1. Zn3SnO in Pm-3m: r2SCAN meta-GGA formation energy -0.1 eV/atom